First-principles data

## La3Mg2Au3Sn (Amm2), (011) surface, ending in half a plane of La over La and Au and, on the other side, ending in half a plane of La over Au
DFT (r2SCAN) results
average surface energy of the two slab faces: 1.04 J m-2
mean direction-averaged surface stress (tensile positive): 0.6 N/m